DFT results

Si(100)-(2×1), with one H on each dimer atom, then modified (H replaced by F: 0.8 per nm²), recoil ejection of SiF from the surface, kick along the outward normal to the group SiF as a whole, which has 3 Si-Si bonds to the surface and whose Si lies 1.51 Å below the highest atom, 1.18 nm² cell at 0 K by DFT (r2SCAN) (remark: Bader's method divides the host's own bonds unreliably) => Bader charge on the kicked Si atom before the kick 0.77 e, average net atomic charge (Bader) per Si atom bonded to it before the recoil is applied 0.19 e